| Formula | Symmetry | System | Functional | Remark | Density of states within about 0.2 eV of the Fermi level [states/eV per atom] |
|---|---|---|---|---|---|
| RuPtNi2Al2 | P4mm | (110) surface, 7.9 Å film | r2SCAN+rVV10 | - | 0.710 |
| Cu2 Ni1 Sr1 | R-3m | (10-10) slab, 5.9 Å film | DFT (PBEsol) | doubtful | 0.698 |